Calculated properties

| formula | space group | method | local magnetic moment on Ir [Bohr magnetons] |
|---|---|---|---|
| monoclinic Rb2Pu3IrO12 | C2, No. 5 | r2SCAN | -0.54 |